Simulation summary

Task: estimate the HSE06 hybrid DFT result for delta-hafnium nitride (strained +1.8% in shear between [001] and [110]).
Answer: N(E) within ~0.2 eV of E_F 0.263 states/eV per atom, avg. Fermi velocity v_F 12.36 10⁵ m/s, strain energy 1.184 meV per atom and tangential stress 2.069 GPa

Task: estimate the r²SCAN+SOC result for Bi2TiZr3As2 (P3m1) (in the unit cell of Zr3TiBi2P2).
Answer: N(E) within ~0.2 eV of E_F 0.274 states/eV per atom

Q: What does HSE06 hybrid DFT give for InGa3AsBi3 (R3m)?
A: The N(E) within ~0.2 eV of E_F is 0.077 states/eV per atom.

Q: What does HISS give for YZrC2 (P4/mmm) (on the lattice of YZrN2)?
A: The N(E) within ~0.2 eV of E_F is 0.361 states/eV per atom and the avg. Fermi velocity v_F is 7.365 10⁵ m/s.

Task: estimate the rev-vdW-DF2 result for iridium monoboride (I4_1md).
Answer: N(E) within ~0.2 eV of E_F 0.395 states/eV per atom and avg. Fermi velocity v_F 3.260 10⁵ m/s

Task: estimate the rVV10 result for Sc4Te3 (R-3m) (in the unit cell of Sc4Se3).
Answer: N(E) within ~0.2 eV of E_F 0.615 states/eV per atom

Q: What does MN15-L give for Zn2MgBa (Fm-3m)?
A: The N(E) within ~0.2 eV of E_F is 0.664 states/eV per atom and the avg. Fermi velocity v_F is 3.849 10⁵ m/s.

Q: What does DFT-LDA give for MoGeC2 (P3m1)?
A: The N(E) within ~0.2 eV of E_F is 0.414 states/eV per atom.